According to ωB97M-V/SMD//B3LYP-D4, the aqueous cleavage of the In-As bond of In(OH)2(H2O)-AsH2 (a cluster model of InAs) by acid hydrolysis with H3O⁺ (1 further explicit water, etchant at 1 mol/L, hydrolysis) (remark: this method missed its lab check; the metal has fewer neighbors than in many solids, so may react far more easily than its film; the metal may hold too few waters; with so few waters the barrier may be far off; ωB97M-V's barriers on metals are below measured ones) has a gas-phase electronic contribution to ΔG‡ at 25 °C of 139.4 kJ mol⁻¹, a continuum solvation component of the Gibbs free energy barrier at 25 °C of -33.7 kJ mol⁻¹, a ΔZPVE term in ΔG‡ (25 °C) of -2.8 kJ mol⁻¹, a thermal enthalpy contribution to the Gibbs free energy of activation at 25 °C of -11.8 kJ mol⁻¹ and a −TΔS contribution to ΔG‡ at 25 °C of 24.8 kJ mol⁻¹. According to ωB97M-V/SMD//B3LYP-D4, the aqueous cleavage of the Si-O bond of Si(OSiH3)(OH)2-OH (a cluster model of SiO2) by HF with H3PO4 (3 further explicit waters, etchant at 1 mol/L, its parts already together, associative path) (remark: this method missed its lab check) has a gas-phase electronic contribution to ΔG‡ at 25 °C of -74.8 kJ mol⁻¹, a continuum solvation component of the Gibbs free energy barrier at 25 °C of 53.8 kJ mol⁻¹, a ΔZPVE term in ΔG‡ (25 °C) of 15.2 kJ mol⁻¹, a thermal enthalpy contribution to the Gibbs free energy of activation at 25 °C of -5.6 kJ mol⁻¹ and a −TΔS contribution to ΔG‡ at 25 °C of 68.0 kJ mol⁻¹. According to ωB97M-V/SMD//B3LYP-D4, N(CH3)4⁺-assisted Si–Ge cleavage by aqueous OH⁻ in the Si(GeH3)3-GeH3 model of SiGe (associative reaction path, 1 M etchant as a preformed complex, 3 added explicit waters) (remark: this method missed its lab check; ωB97M-V's barriers for Ge and SiGe are far above those from measured etch rates) has a gas-phase electronic contribution to ΔG‡ at 25 °C of -43.6 kJ mol⁻¹, a continuum solvation component of the Gibbs free energy barrier at 25 °C of 20.6 kJ mol⁻¹, a ΔZPVE term in ΔG‡ (25 °C) of 8.9 kJ mol⁻¹, a thermal enthalpy contribution to the Gibbs free energy of activation at 25 °C of -1.3 kJ mol⁻¹ and a −TΔS contribution to ΔG‡ at 25 °C of 59.6 kJ mol⁻¹. According to ωB97M-V/SMD//B3LYP-D4, the aqueous cleavage of the Si-Br bond of Si(SiH3)3-Br (a cluster model of silicon after a halogen's etch) by H3PO4 (3 further explicit waters, etchant at 1 mol/L, associative path) (remark: this method missed its lab check) has a gas-phase electronic contribution to ΔG‡ at 25 °C of -30.9 kJ mol⁻¹, a continuum solvation component of the Gibbs free energy barrier at 25 °C of -6.6 kJ mol⁻¹, a ΔZPVE term in ΔG‡ (25 °C) of 6.3 kJ mol⁻¹ and a thermal enthalpy contribution to the Gibbs free energy of activation at 25 °C of -1.0 kJ mol⁻¹. At the ωB97M-V/SMD//B3LYP-D4 level, the oxidation of Si(OH)3-Si(SiH3)2GeH3 (a cluster analogue of SiGe) at its Si-Si linkage by H2O2 in aqueous media (explicit solvation by 3 extra waters, 1 molar etchant, oxidation in more than one elementary step) (remark: this method missed its lab check) shows a gas-phase electronic contribution to ΔG‡ at 25 °C of -32.3 kJ mol⁻¹, a continuum solvation component of the Gibbs free energy barrier at 25 °C of 71.1 kJ mol⁻¹, a ΔZPVE term in ΔG‡ (25 °C) of 7.5 kJ mol⁻¹, a thermal enthalpy contribution to the Gibbs free energy of activation at 25 °C of -5.6 kJ mol⁻¹ and a −TΔS contribution to ΔG‡ at 25 °C of 64.2 kJ mol⁻¹. According to ωB97M-V/SMD//B3LYP-D4, aqueous-phase Si–N bond scission by HF + H3O⁺ in the SiCN model cluster SiF3-NHSi(CH3)3 (associative reaction path, 1 M etchant as a preformed complex, 3 added explicit waters) (remark: this method missed its lab check; another path, with a much lower barrier, may be taken instead; ωB97M-V's Si-N barriers are far below those from measured etch rates) has a gas-phase electronic contribution to ΔG‡ at 25 °C of 21.9 kJ mol⁻¹, a continuum solvation component of the Gibbs free energy barrier at 25 °C of 67.9 kJ mol⁻¹, a ΔZPVE term in ΔG‡ (25 °C) of -11.4 kJ mol⁻¹, a thermal enthalpy contribution to the Gibbs free energy of activation at 25 °C of 5.9 kJ mol⁻¹ and a −TΔS contribution to ΔG‡ at 25 °C of -13.4 kJ mol⁻¹. At the ωB97M-V/SMD//B3LYP-D4 level, the reaction SiH2(SiH3)-SiH3 + HF2⁻ (Si-Si cleavage, aqueous, Si cluster model) (1 M etchant, 6 more waters treated explicitly, associative channel) (remark: this method missed its lab check; rough, as its top isn't a saddle) shows a gas-phase electronic contribution to ΔG‡ at 25 °C of 66.7 kJ mol⁻¹, a continuum solvation component of the Gibbs free energy barrier at 25 °C of 7.2 kJ mol⁻¹, a ΔZPVE term in ΔG‡ (25 °C) of -6.7 kJ mol⁻¹, a thermal enthalpy contribution to the Gibbs free energy of activation at 25 °C of 5.2 kJ mol⁻¹ and a −TΔS contribution to ΔG‡ at 25 °C of 39.1 kJ mol⁻¹. According to ωB97M-V/SMD//B3LYP-D4, the aqueous SiF3-OSi(OH)3 + HF2⁻ reaction (Si–O cleavage, SiO2 cluster model) (1 M etchant, 4 more waters treated explicitly, associative channel) (remark: this method missed its lab check) has a gas-phase electronic contribution to ΔG‡ at 25 °C of 93.3 kJ mol⁻¹, a continuum solvation component of the Gibbs free energy barrier at 25 °C of -75.1 kJ mol⁻¹, a ΔZPVE term in ΔG‡ (25 °C) of -0.3 kJ mol⁻¹, a thermal enthalpy contribution to the Gibbs free energy of activation at 25 °C of -2.6 kJ mol⁻¹ and a −TΔS contribution to ΔG‡ at 25 °C of 6.2 kJ mol⁻¹. At the ωB97M-V/SMD//B3LYP-D4 level, the oxidation of the Ge-Ge bond in the GeH(OH)2-GeH3 cluster (a model for germanium) by H2O2 in the presence of HCl in aqueous medium (3 extra explicit H2O, preassociated etchant at 1 mol/L, multistep oxidation) (remark: this method missed its lab check; B3LYP-D4 and ωB97M-V disagree, so the saddle may be misplaced; probably too high, as this functional overestimates saddles with a long O-O bond; ωB97M-V's barriers for Ge and SiGe are far above those from measured etch rates) shows a gas-phase electronic contribution to ΔG‡ at 25 °C of 37.6 kJ mol⁻¹, a continuum solvation component of the Gibbs free energy barrier at 25 °C of 48.9 kJ mol⁻¹, a ΔZPVE term in ΔG‡ (25 °C) of -1.1 kJ mol⁻¹, a thermal enthalpy contribution to the Gibbs free energy of activation at 25 °C of -0.9 kJ mol⁻¹ and a −TΔS contribution to ΔG‡ at 25 °C of 56.5 kJ mol⁻¹. According to ωB97M-V/SMD//B3LYP-D4, HF2⁻ cleavage of the Si–H bond of SiH(NH2)2–H in water, a hydrogen-rich nitride or polysilazane cluster model (1 M etchant, 3 more waters treated explicitly, associative channel) (remark: this method missed its lab check; probably overstates the barrier, as another protonated group would leave first) has a gas-phase electronic contribution to ΔG‡ at 25 °C of 111.3 kJ mol⁻¹, a continuum solvation component of the Gibbs free energy barrier at 25 °C of -17.4 kJ mol⁻¹, a ΔZPVE term in ΔG‡ (25 °C) of -12.0 kJ mol⁻¹, a thermal enthalpy contribution to the Gibbs free energy of activation at 25 °C of -2.7 kJ mol⁻¹ and a −TΔS contribution to ΔG‡ at 25 °C of 9.1 kJ mol⁻¹. According to ωB97M-V/SMD//B3LYP-D4, the aqueous cleavage of the Si-Si bond of SiF-Si at a corner of a ten-atom cage cut from silicon and capped with H, as on a (111) face (a cluster model of silicon) by acid hydrolysis with H3O⁺ (1 M etchant, 3 more waters treated explicitly, associative channel) (remark: this method missed its lab check; rough, as its top isn't a saddle; a lower path may exist; probably too high, as the hydronium must stay beside the bond) has a gas-phase electronic contribution to ΔG‡ at 25 °C of 235.9 kJ mol⁻¹, a continuum solvation component of the Gibbs free energy barrier at 25 °C of -133.6 kJ mol⁻¹, a ΔZPVE term in ΔG‡ (25 °C) of 4.9 kJ mol⁻¹, a thermal enthalpy contribution to the Gibbs free energy of activation at 25 °C of -4.7 kJ mol⁻¹ and a −TΔS contribution to ΔG‡ at 25 °C of 62.5 kJ mol⁻¹. According to ωB97M-V/SMD//B3LYP-D4, the aqueous cleavage of the Si-B bond of SiF3-BH3⁻ (a cluster model of boron-doped silicon) by water (3 further explicit waters, in pure water, associative path) (remark: this method missed its lab check) has a gas-phase electronic contribution to ΔG‡ at 25 °C of 87.6 kJ mol⁻¹, a continuum solvation component of the Gibbs free energy barrier at 25 °C of 2.8 kJ mol⁻¹, a ΔZPVE term in ΔG‡ (25 °C) of 4.3 kJ mol⁻¹, a thermal enthalpy contribution to the Gibbs free energy of activation at 25 °C of -3.1 kJ mol⁻¹ and a −TΔS contribution to ΔG‡ at 25 °C of 49.5 kJ mol⁻¹.